Calculated properties

Crystal  Symmetry  Case  Functional  Remark  Result
Sr<sub>2</sub>MgSb<sub>2</sub>  Cmc2<sub>1</sub>, orthorhombic  H<sub>i</sub>  r²SCAN+rVV10 with HSE06 band edges  -  transition level above valence band (+1/-1) 0.56 eV; transition level below conduction band (+1/-1) 0.80 eV
PtIn<sub>6</sub>Ge<sub>2</sub>O<sub>9</sub>  Fm-3m, cubic  In<sub>Pt</sub>  HSE06  -  transition level above valence band (+3/+2) 1.28 eV; transition level below conduction band (+3/+2) 1.27 eV; transition level above valence band (+2/+1) 1.36 eV; transition level below conduction band (+2/+1) 1.18 eV; transition level above valence band (+1/0) 1.86 eV; transition level below conduction band (+1/0) 0.68 eV
FeNi<sub>3</sub>  I4/mmm, tetragonal  dilute limit of Pd doping  r2SCAN  it replaces Ni; with a chemical potential of -0.05 eV for the replaced atom  heat of solution from its element 0.20 eV
Hf<sub>3</sub>ZrBN<sub>3</sub>  Pm-3m, cubic  (210) surface, top layer HfN (out of Hf<sub>2</sub>BN), then HfZrN<sub>2</sub> and, on the other side, top layer HfB (out of Hf<sub>2</sub>BN), then HfZrN<sub>2</sub>  r2SCAN  -  mean surface energy 2.59 J/m²; mean tensile surface stress averaged over directions 1.7 N/m
BaGe<sub>4</sub>O<sub>9</sub>  P321, trigonal  Al<sub>Ge</sub>, site at 0 0 0, multiplicity 1, Wyckoff letter a  r²SCAN with HSE06 band edges  -  emission width at 300 K (electron capture at charge 0) 0.72 eV
InGa7Sb8  F-43m  neutral Sb vacancy, site 16e at 0.87 0.87 0.87, Sb-rich  r²SCAN+rVV10  -  formation energy 2.41 eV
CsN<sub>3</sub>O<sub>4</sub>  Pca2<sub>1</sub>, orthorhombic  (010) surface, top layer O, then O and O, from the bulk band edges  HSE06  -  electron affinity 3.29 eV
RuBr<sub>2</sub>F  Immm, orthorhombic  -  r²SCAN+rVV10  -  computed whole band gap of the insulating spin 1.03 eV